First-principles data

When a native magnesium interstitial (Mg_i) in wolframite-type MgWO4 is calculated with r2SCAN with HSE06 band edges (remark: further charges may be stable), the (+/2+) double donor level above the valence band is 3.91 eV, the (+/2+) double donor level below the conduction band is 0.94 eV, the (0/+) donor level above the valence band is 4.05 eV and the (0/+) donor level below the conduction band is 0.79 eV.
When the (103) face of Ba2YFe3O8 (space group P4/mmm) (top layer half a layer of O, then O and O, from the bulk band edges) is calculated with r2SCAN+U, the ionisation energy is 4.70 eV.
When the (100) face of Ag3SnSe2S2 (space group C2) (top layer half a layer of Ag, then Se) is calculated with r2SCAN+rVV10, the azimuthally averaged tensile surface stress is 0.2 N/m.
We ran r2SCAN on a molybdenum-on-indium substitution neighboring an indium vacancy (Mo_In–V_In) in c-In2O3 and found that its metastable (+/2+) double donor level above the valence band is 0.28 eV and its metastable (0/+) donor level above the valence band is 0.38 eV.
We ran HSE06 on a boron antisite on the nitrogen site neighboring hydrogen in an interstitial position (B_N–H_i) in h-BN (space group P6_3/mmc) (remark: B_N–H_i(-3) may not be converged; at or just beyond a band edge in HSE06) and found that its (3−/−) transition level above the valence band is 5.78 eV and its (3−/−) transition level below the conduction band is -0.23 eV.
When a configurationally random alloy of NiTi0.25Mn0.75O3 (space group R-3) is calculated with r2SCAN+U, the mean nearest-neighbor Ti–O bond distance is 1.96 Å and the mean nearest-neighbor Mn–O bond distance is 1.91 Å.
We ran r2SCAN with HSE06 band edges on an oxygen vacancy (V_O) in BaMo3O10 (space group P2_1/c) (at (0.11, 0.61, 0.66) on a 4e lattice site) (remark: further charges may be stable) and found that its (+/2+) double donor level above the valence band is 2.87 eV and its (+/2+) double donor level below the conduction band is 0.89 eV.
When N on S's site in perovskite CaZrS3 (space group Pnma) (site 4c at 0.46 0.25 0.63, in the growth that favours it most) is calculated with r2SCAN with HSE06 band edges, the formation energy E_f of the defect with charge +3 for a Fermi level at the top of the valence band is 1.00 eV, the formation energy E_f of the defect with charge +2 for a Fermi level at the top of the valence band is 1.61 eV, the formation energy E_f of the defect with charge +1 for a Fermi level at the top of the valence band is 2.35 eV and the formation energy E_f of the defect with charge -1 for a Fermi level at the top of the valence band is 2.73 eV.